First-principles data

rock-salt scandium nitride (Fm-3m, #225) by DFT (PBE) → ΔEf -1.92 eV per atom [measured: formation enthalpy = -285 kJ/mol (298 K)]
VHfCs2Br6 (P-3m1, #164) by DFT (PBEsol) → ΔEf -1.41 eV per atom
Nb3TaN4 (Pm, #6) by DFT (r2SCAN) (remark: doubtful: it includes the strain energy of another functional's geometry) → ΔEf -0.93 eV per atom
HfZr3Mo2N6 (P-3m1) by DFT (PBE) (remark: doubtful: it includes the strain energy of another functional's geometry) → ΔEf -1.04 eV per atom
WSe3 (P4/ncc) by DFT (PBEsol) → ΔEf -0.05 eV per atom
Zr3VN4 (Cmmm, #65) by DFT (LDA) (remark: doubtful: it includes the strain energy of another functional's geometry) → ΔEf -1.89 eV per atom
GeSe (P63/mmc) by PET-OMat-S (machine-learned potential) (remark: doubtful: it includes the strain energy of another functional's geometry) → ΔEf -0.16 eV per atom [measured: GeSe (Pnma): formation enthalpy = -50.3 kJ/mol (298.15 K)]
Sn2S2SeTe (P3m1) by RPBE+D3 (remark: doubtful: it includes the strain energy of another functional's geometry) → ΔEf -0.30 eV per atom
ScTlCaN2 (R3m, #160) by DFT (PBE) (remark: doubtful: it includes the strain energy of another functional's geometry) → ΔEf -0.80 eV per atom
Sn2AgLi2 (I41/amd, #141) by SevenNet-0 (machine-learned potential) → ΔEf -0.34 eV per atom
PbGeO2 (P4mm, #99) by LAK (remark: doubtful: it includes the strain energy of another functional's geometry) → ΔEf -1.28 eV per atom
HfGe3O8 (Cm) by DFT (PBEsol) → ΔEf -2.04 eV per atom
Ru4HfCaGe4 (C2/m, #12) by MS2 (remark: doubtful: it includes the strain energy of another functional's geometry) → ΔEf -0.43 eV per atom
HfTaSe4 (P2/m, #10) by r²SCAN+rVV10 (remark: doubtful: it includes the strain energy of another functional's geometry) → ΔEf -1.19 eV per atom
InB5As6 (Amm2, #38) by DFT (r2SCAN) (remark: doubtful: it includes the strain energy of another functional's geometry) → ΔEf 0.48 eV per atom
KSrNbPO6 (F-43m) by MACE-MPA-0 (machine-learned potential) → ΔEf -2.34 eV per atom